DFT results

YCu4In8 [I4/mmm] | r²SCAN | real part of the dielectric constant at a wavelength of 633 nm -25 | imaginary part of the dielectric function at 633 nm 35
Ba3Pd2Ge4 [C2/m] | r²SCAN | ρλ product along the least favorable axis 215 ×10⁻¹⁶ Ω m²
astatine monoiodide [Cmcm] | r2SCAN+rVV10 | enthalpy of formation -0.06 eV per atom
Ba2CaPd3Bi4 [P-4m2] | HSE06 | calculated bandgap energy 0.00 eV
Sc5ZrP6 [C2/m] | r²SCAN (remark: metallic, and in good metals electrons carry most of the heat) | B/G ratio 1.44 | longitudinal elastic wave velocity (v_l) 7.53 km s⁻¹ | transverse sound velocity 4.52 km s⁻¹ | v_m 5.00 km s⁻¹ | Debye temperature θ_D 561 K | minimum lattice thermal conductivity 1.3 W/(m·K)
Rb2PtCl2F4 [I4/mmm] | HSE06 | calculated bandgap energy 3.49 eV
dibarium titanate [P2_1/c] | r²SCAN | VB1–VB2 splitting 0.03 eV
C16H16NOP [P2_1] | r2SCAN+rVV10 shifted to the HSE06 gap | photon energy hν at the 1 per micron onset of direct absorption 3.96 eV | calculated offset of the absorption onset above the band gap 0.00 eV | photon energy hν at the 10 per micron onset of direct absorption 3.96 eV | direct-transition absorption coefficient α(589 nm) 0.00 per μm | ideal solar cell efficiency for a 0.5 μm thick absorber with direct absorption only 0.0 %
RbSmO2 [R-3m] | r²SCAN | bulk modulus B 82 GPa
rock salt-derived Mg2NbN3 [C2/m] | r2SCAN shifted to the HSE06 gap | refractive index extrapolated to infinite wavelength 2.83 | optical dielectric constant 7.99 | index of refraction at 589 nm 3.11 | static electronic birefringence 0.224 | optical anisotropy Δn (589 nm) 0.281 | photon energy hν at the 1 per micron onset of direct absorption 2.78 eV
Cs2YbBrCl3 [I4mm] | r2SCAN shifted to the HSE06 gap+SOC | refractive index extrapolated to infinite wavelength 1.67 | optical dielectric constant 2.80 | index of refraction at 589 nm 1.73 | static electronic birefringence 0.020 | optical anisotropy Δn (589 nm) 0.044 | photon energy hν at the 1 per micron onset of direct absorption 2.64 eV
Ag3Cr2TiSe6 [C2/m] | r²SCAN | enthalpy of formation -0.64 eV per atom